Calculated properties

1. gallium-doped wurtzite Al₀.₇₅Sc₀.₂₅N (8.33% of cation sites), (0001) film at +2% biaxial strain, one quasi-random Al32Sc12Ga4N48 cell, single domain: r2SCAN+rVV10 (remark: not checked against measurements) elastic constant C11 306 GPa, elastic constant C12 131 GPa, elastic constant C13 124 GPa, elastic constant C33 208 GPa, elastic constant C44 115 GPa
2. polar Pca2₁ phase of HfO₂ with 6.25 cat.% La and compensating vacancies on 1.56% of O sites, (111) film at +2% biaxial strain, one quasi-random Hf30La2O63 cell, single domain, axis 1 the long one and 3 along the polarization as counted from fluorite: PBEsol (remark: not checked against measurements) elastic constant C11 262 GPa, elastic constant C22 341 GPa, elastic constant C33 344 GPa, elastic constant C23 106 GPa, elastic constant C13 72 GPa, elastic constant C12 93 GPa
3. Zn₀.₆₇Mg₀.₃₃O (wurtzite), Zr content 4.17% of cation sites, compensating cation vacancies 4.17% of cation sites, stress-free, one quasi-random Zn28Mg16Zr2O48 cell, single domain: PBEsol (remark: not checked against measurements) elastic constant C11 175 GPa, elastic constant C12 105 GPa, elastic constant C13 91 GPa, elastic constant C33 125 GPa, elastic constant C44 41 GPa
4. polar Pca2₁ phase of ZrO₂ with 6.25 cat.% Gd and compensating vacancies on 1.56% of O sites, (111) film at +1% biaxial strain, one quasi-random Zr30Gd2O63 cell, single domain, axis 1 the long one and 3 along the polarization as counted from fluorite: r2SCAN (remark: not checked against measurements) elastic constant C11 307 GPa, elastic constant C22 367 GPa, elastic constant C33 374 GPa, elastic constant C23 124 GPa, elastic constant C13 92 GPa, elastic constant C12 119 GPa
5. strontium-doped wurtzite ZnO (33.3% of cation sites), stress-free, one quasi-random Zn32Sr16O48 cell, single domain: LDA (remark: not checked against measurements; linear only in small strains) elastic constant C11 110 GPa, elastic constant C12 76 GPa, elastic constant C13 79 GPa, elastic constant C33 120 GPa, elastic constant C44 19 GPa
6. wurtzite Al0.75Sc0.25N with Zn on 4.17% of the cation sites and Zr on 4.17% of the cation sites, stress-free, one quasi-random Al32Sc12Zr2Zn2N48 cell, single domain: LDA (remark: not checked against measurements) elastic constant C11 311 GPa, elastic constant C12 155 GPa, elastic constant C13 139 GPa, elastic constant C33 209 GPa, elastic constant C44 95 GPa
7. boron-doped wurtzite Al₀.₇₅Sc₀.₂₅N (2.08% of cation sites), stress-free, one quasi-random Al35Sc12BN48 cell, single domain: r2SCAN (remark: not checked against measurements) elastic constant C11 332 GPa, elastic constant C12 148 GPa, elastic constant C13 128 GPa, elastic constant C33 250 GPa, elastic constant C44 107 GPa
8. indium-doped wurtzite Ga₀.₇₅Sc₀.₂₅N (8.33% of cation sites), stress-free, one quasi-random Ga32Sc12In4N48 cell, single domain: r2SCAN (remark: not checked against measurements) elastic constant C11 287 GPa, elastic constant C12 134 GPa, elastic constant C13 115 GPa, elastic constant C33 259 GPa, elastic constant C44 77 GPa
9. boron-doped wurtzite Ga₀.₇₅Sc₀.₂₅N (8.33% of cation sites), stress-free, one quasi-random Ga32Sc12B4N48 cell, single domain: HSE06 (remark: not checked against measurements) elastic constant C11 280 GPa, elastic constant C12 129 GPa, elastic constant C13 114 GPa, elastic constant C33 272 GPa, elastic constant C44 83 GPa
10. wurtzite AlN with Li on 2.08% of the cation sites and Hf on 4.17% of the cation sites, stress-free, one quasi-random Al45Hf2LiN48 cell, single domain: HSE06 (remark: not checked against measurements) elastic constant C11 380 GPa, elastic constant C12 139 GPa, elastic constant C13 114 GPa, elastic constant C33 335 GPa, elastic constant C44 116 GPa
11. polar o-phase of Hf₀.₅Zr₀.₅O₂ (Pca2₁), (011) film at +2% biaxial strain, one quasi-random Hf16Zr16O64 cell, single domain, axis 1 the long one and 3 along the polarization as counted from fluorite: r2SCAN (remark: not checked against measurements) elastic constant C11 240 GPa, elastic constant C22 365 GPa, elastic constant C33 366 GPa, elastic constant C23 109 GPa, elastic constant C13 54 GPa, elastic constant C12 85 GPa
12. wurtzite GaN:Sc with 25% cation substitution and Sc columns running along the c axis, stress-free, Ga36Sc12N48 cell, single domain: r2SCAN (remark: not checked against measurements) elastic constant C11 300 GPa, elastic constant C12 139 GPa, elastic constant C13 114 GPa, elastic constant C33 284 GPa, elastic constant C44 82 GPa
13. wurtzite GaN alloyed with Mg and Si at 16.7% and 16.7% of the cation sites, respectively, stress-free, one quasi-random Ga32Mg8Si8N48 cell, single domain: r2SCAN+rVV10 (remark: not checked against measurements) elastic constant C11 344 GPa, elastic constant C12 130 GPa, elastic constant C13 99 GPa, elastic constant C33 360 GPa, elastic constant C44 95 GPa
14. wurtzite GaN alloyed with Zn and Ti at 16.7% and 16.7% of the cation sites, respectively, (0001) film at +2% biaxial strain, one quasi-random Ga32Zn8Ti8N48 cell, single domain: r2SCAN (remark: not checked against measurements) elastic constant C11 285 GPa, elastic constant C12 110 GPa, elastic constant C13 101 GPa, elastic constant C33 277 GPa, elastic constant C44 85 GPa
15. wurtzite AlN alloyed with Ca and Zr at 16.7% and 16.7% of the cation sites, respectively, (0001) film at -3% biaxial strain, one quasi-random Al32Ca8Zr8N48 cell, single domain: r2SCAN (remark: not checked against measurements) elastic constant C11 281 GPa, elastic constant C12 140 GPa, elastic constant C13 122 GPa, elastic constant C33 283 GPa, elastic constant C44 60 GPa
16. polar Pca2₁ phase of HfO₂ with 6.25 cat.% Y and compensating vacancies on 1.56% of O sites, (001) film at -2% biaxial strain, one quasi-random Hf30Y2O63 cell, single domain, axis 1 the long one and 3 along the polarization as counted from fluorite: PBEsol (remark: not checked against measurements) elastic constant C11 432 GPa, elastic constant C22 389 GPa, elastic constant C33 410 GPa, elastic constant C23 147 GPa, elastic constant C13 143 GPa, elastic constant C12 194 GPa
17. polar o-phase of HfO₂ (Pca2₁), stress-free, single domain, axis 1 the long one and 3 along the polarization as counted from fluorite: LDA (remark: not checked against measurements) elastic constant C11 434 GPa, elastic constant C22 420 GPa, elastic constant C33 404 GPa, elastic constant C23 141 GPa, elastic constant C13 136 GPa, elastic constant C12 174 GPa
18. wurtzite AlN alloyed with Zn and V at 16.7% and 8.33% of the cation sites, respectively, stress-free, one quasi-random Al36Zn8V4N48 cell, single domain: PBEsol (remark: not checked against measurements; the gap is narrow, which makes responses unsure) elastic constant C11 330 GPa, elastic constant C12 134 GPa, elastic constant C13 110 GPa, elastic constant C33 315 GPa, elastic constant C44 91 GPa
19. ZnO (wurtzite), Si content 4.17% of cation sites, compensating cation vacancies 4.17% of cation sites, stress-free, one quasi-random Zn44Si2O48 cell, single domain: LDA (remark: not checked against measurements) elastic constant C11 192 GPa, elastic constant C12 115 GPa, elastic constant C13 102 GPa, elastic constant C33 210 GPa, elastic constant C44 36 GPa
20. gadolinium-doped wurtzite Al₀.₇₅Sc₀.₂₅N (12.5% of cation sites), stress-free, one quasi-random Al30Sc12Gd6N48 cell, single domain: r2SCAN+rVV10 (remark: not checked against measurements) elastic constant C11 270 GPa, elastic constant C12 144 GPa, elastic constant C13 126 GPa, elastic constant C33 210 GPa, elastic constant C44 91 GPa
21. polar orthorhombic (Pca21) Hf0.5Zr0.5O2 with Ga on 6.25% of the cation sites and compensating vacancies on 1.56% of the O sites, (111) film at -1% biaxial strain, one quasi-random Hf15Zr15Ga2O63 cell, single domain, axis 1 the long one and 3 along the polarization as counted from fluorite: r2SCAN+rVV10 (remark: not checked against measurements) elastic constant C11 362 GPa, elastic constant C22 402 GPa, elastic constant C33 404 GPa, elastic constant C23 136 GPa, elastic constant C13 115 GPa, elastic constant C12 145 GPa
22. dysprosium-doped wurtzite GaN (8.33% of cation sites), stress-free, one quasi-random Ga44Dy4N48 cell, single domain: PBEsol (remark: not checked against measurements) elastic constant C11 305 GPa, elastic constant C12 128 GPa, elastic constant C13 104 GPa, elastic constant C33 316 GPa, elastic constant C44 81 GPa
23. Gd/Ta co-substituted Pca2₁ ZrO₂ (Gd on 12.5% of cation sites, Ta on 12.5% of cation sites), stress-free, one quasi-random Zr24Gd4Ta4O64 cell, single domain, axis 1 the long one and 3 along the polarization as counted from fluorite: r2SCAN (remark: not checked against measurements) elastic constant C11 266 GPa, elastic constant C22 356 GPa, elastic constant C33 341 GPa, elastic constant C23 112 GPa, elastic constant C13 71 GPa, elastic constant C12 101 GPa
24. lanthanum-doped wurtzite AlN (4.17% of cation sites), stress-free, one quasi-random Al46La2N48 cell, single domain: PBEsol (remark: not checked against measurements) elastic constant C11 343 GPa, elastic constant C12 133 GPa, elastic constant C13 107 GPa, elastic constant C33 330 GPa, elastic constant C44 98 GPa